Q: What does HSE give for interstitial H next to interstitial N in wurtzite GaN [P63mc] (charge +1, spin 1/2, about C1 symmetry, nucleus: Ga with 4 N at 1.89 to 1.99 Å, 2.73 Å from the atom with the most spin) (remark: the isotropic part lacks core polarization)?
A: The ⁶⁹Ga isotropic hyperfine coupling is 69.3 MHz and the dipolar hyperfine coupling T(⁶⁹Ga) (A∥ = A_iso + 2T) is 14.8 MHz.